DFT results

## amorphous Ga-Zn oxide (Ga:Zn = 5:1), Ga atom (bonded to 4 O at 1.81 to 1.88 Å) (the 4th highest in coupling of 4 such), defect-free, quenched sample 6
r2SCAN with semicore states results
remark: such values missed their lab check; a learned potential made the glass
quadrupole coupling C_Q of ⁷¹Ga: -14.2 MHz